First-principles data

gadolinium tantalate [No. 13], -1% biaxial strain in the (001) plane; TASK; maximum atom-resolved spin moment 6.749 μB
Ag1 Ga1 Mg2 Te4 [No. 121], +1.5% uniaxial strain along [001]; DFT-PBEsol (remark: without LO-TO splitting); maximum zone-center phonon frequency (no LO-TO splitting) 261 cm⁻¹
YScIn2N4 [C2/m]; SOGGA; calculated lowest direct band-gap energy E$_{dir}$ 1.880 eV
Co4 Fe3 Ge2 [No. 164]; DFT-r2SCAN (remark: without LO-TO splitting); maximum zone-center phonon frequency (no LO-TO splitting) 286 cm⁻¹